Calculated properties

Calculations on the reaction Ru(CH3)Cp(CO)2* + O* → Ru(CH3)Cp(CO)* + CO2* on Ru(0001) precovered with 10.1 O per nm² (surface cell area 1.59 nm²) with rev-vdW-DF2 (remark: the barrier may be too high, as the path starts above the reactants' lowest state; the barrier may be too low, as DFT didn't follow the whole path; DFT didn't follow the whole path) yield a breaking Ru-C bond distance at the TS of 2.02 angstrom, a r(C···O) of the newly forming bond in the transition structure of 1.92 angstrom, a magnitude of the TS imaginary frequency with the slab atoms held fixed of 115 1/cm, a net charge on the adsorbate at the saddle point (Bader partitioning) of 0.24 e and a ZPVE correction to the forward barrier height of 0.00 eV.